Simulation summary

formula & symmetry & theory & result \\
\hline
LaCo$_{4}$Al$_{3}$ & R$\bar{3}$m & LDA & V/N 13.7 Å³/atom \\
Rb$_{2}$SnCd$_{2}$Te$_{4}$ & C2/m & r²SCAN & min. optical phonon freq. at Γ (imag. as negative) 20.80 cm^-1; ⟨ε$_{∞}$⟩ 7.095; orientationally averaged refractive index in the long-wavelength limit 2.664 \\